First-principles data

Ca₃GeN₃ (R3̄) by DFT-LDA → calculated gap between the highest occupied and lowest unoccupied levels 0.674 eV
HfZrVN₃ (Imm2), (010)-oriented surface, film thickness 6.7 Å by DFT (PBEsol) → net magnetization 0.01 Bohr magnetons per atom
WCoNi2 (I4/mmm) by HSE06 hybrid DFT (remark: doubtful: the cells may be in different spin or electronic states, so their differences needn't come from the stated change) → mean density of states in a window of roughly ±0.2 eV centred on E_F 0.445 states/eV per atom
RbLiCd₃O₄ (Cm), (010)-oriented surface, film thickness 3.7 Å by HSE06 hybrid DFT → EA 1.62 eV